{"formula": "α-cristobalite SiO2(101) with 4.9 single silanols per nm²", "case": "band of the O-H stretch of weakly hydrogen-bonded OH bonded to Si (4 modes per cell) at the reacting site before the step O-MoOCl3* + H2O → O-MoOCl2(OH)* + HCl (earlier: MoOCl4 binds at O-H and loses Cl as HCl), 1.6 nm² cell", "xc": "PBEsol", "remark": "not checked against measurements; rough, from few k-points", "in-plane IR intensity per cell (x + y) [km/mol]": 1200}